First-principles data

Within r²SCAN, Mn4Co8GeSi3 (space group R-3m, rhombohedral) is found to have a volume of 11.0 Å³ per atom. Within r²SCAN, Ce2Np2N7 (space group Fd-3m, cubic) is found to have an electron effective mass of 7.70 electron masses. Within r2SCAN shifted to the HSE06 gap, RbLiHfS3 (space group Cmcm, orthorhombic) is found to have a computed onset above band gap of 0.16 eV, an onset of direct absorption at 10 per μm of 3.25 eV, a direct absorption at 589 nm of 0.00 per μm and an efficiency of an ideal solar cell 0.5 μm thick by direct absorption of 8.7 %. Within r²SCAN, Cs2TlF5 (space group C2/m, monoclinic) is found to have an electrons per atom (filled shells, Cs 5p) of 5.9, a band centre from the valence band top (filled shells, Cs 5p) of -4.49 eV, an electrons per atom (filled shells, Tl 6s) of 0.6, a band centre from the valence band top (filled shells, Tl 6s) of -4.25 eV, an electrons per atom (filled shells, Tl 6p) of 0.6 and a band centre from the valence band top (filled shells, Tl 6p) of -2.34 eV. Within r²SCAN, Ca3CuZn (space group C2/m, monoclinic) is found to have an interband ε2 (3 eV) of 3.8 and an interband ε2 (5 eV) of 2.9. Ba2CaWO6 (space group Fm-3m) was studied in r²SCAN, where its bulk over shear modulus equals 1.76, its longitudinal sound speed equals 5.74 km/s, its transverse sound speed equals 3.26 km/s, its mean sound speed equals 3.63 km/s, its Debye temperature equals 439 K and its minimum lattice thermal conductivity equals 1.1 W/(m K). Within r2SCAN+rVV10, C9H10EuN3O9 (space group P-1, triclinic) is found to have a nearest neighbours (O–H) of 0.97 Å, a nearest neighbours (N–H) of 1.03 Å, a nearest neighbours (C–H) of 1.08 Å, a nearest neighbours (C–O) of 1.25 Å, a nearest neighbours (N–N) of 1.30 Å and a nearest neighbours (C–N) of 1.35 Å. Within r²SCAN, MgGa2Al3 (space group C2/m, monoclinic) is found to have a colour CIELAB (L*) of 95, a colour CIELAB (a*) of 0.00, a colour CIELAB (b*) of 0.00 and a colour CIELAB (C*) of 0.00. Fr2AmCl6 (space group I4/mmm, tetragonal) was studied in r2SCAN+rVV10, where its site moments (Am) equals 5.08 μB. AgCu4(PO4)3 (space group C2/c, monoclinic) was studied in r2SCAN+U, where its energy above hull equals 12 meV/atom and its density equals 4.76 g/cm³. Within r²SCAN, Nb4P3 (space group Cmcm, orthorhombic) is found to have a volume of 16.1 Å³ per atom. Within HSE, Tl3NpSb3S8 (space group R-3m, rhombohedral) is found to have a computed band gap of 0.76 eV. Within r²SCAN, Ra2AcBiO6 (space group R-3, rhombohedral) is found to have a gap slope with pressure of 45.6 meV/GPa, a computed gap slope with log volume of -4.89 eV, a computed least direct gap slope with log volume of -7.23 eV and a hydrostatic bulk modulus of 107 GPa. K2ZnSi2O6 (space group C2221) was studied in r2SCAN shifted to the HSE06 gap, where its refractive index at long wavelengths equals 1.58, its electronic permittivity equals 2.50, its refractive index at 589 nm equals 1.59, its birefringence at long wavelengths equals 0.007, its birefringence at 589 nm equals 0.006 and its Abbe number equals 68. Within r²SCAN, Ca2Zn3Ga4Sn (space group P-4m2) is found to have an electrons per atom (filled shells, Zn 3d) of 9.9, a band centre from the Fermi level (filled shells, Zn 3d) of -7.79 eV, an electrons per atom (filled shells, Ga 4s) of 1.4, a band centre from the Fermi level (filled shells, Ga 4s) of -6.50 eV, an electrons per atom (filled shells, Ga 4p) of 2.9 and a band centre from the Fermi level (filled shells, Ga 4p) of -3.05 eV. C16H18O4 (space group P21/c, monoclinic) was studied in HSE, where its computed band gap equals 4.39 eV.